[PBE0-D3(BJ)//ωB97X-D3(BJ)] gaseous Ir(SiH2Cl)Cl4 (remark: the singlet is spin-contaminated, so the true gap may be twice this; a species has a lower, rearranged form; strong spin-orbit coupling is left out): singlet–triplet splitting E(S) − E(T) = 19.2 kJ mol⁻¹
[RPBE on r²SCAN geometries] niobium trialuminide (I4/mmm), Ga atom occupying an Al lattice site, the lowest of the inequivalent sites, rich limits set by the pure elements or spontaneous vacancies, ignoring other compounds (remark: not checked against measurements): solution energy of Ga under Nb-rich conditions, relative to bulk Ga = -0.45 eV, solution energy of Ga under Al-rich conditions, relative to bulk Ga = 0.11 eV